First-principles data

* monoclinic ordered Mg₂.₇₅Hg₀.₂₅As₂ [No. 5]: r2SCAN+rVV10 average volume per atom 23.6 Å3/atom
* Mo2FeAl4B2 [Pmmn]: r²SCAN largest local moment 1.21 Bohr magnetons, magnetization 0.00 T, abs(P(EF)) 0.00 %, energy by which FM order is favored over the best competing order -58 meV per magnetic atom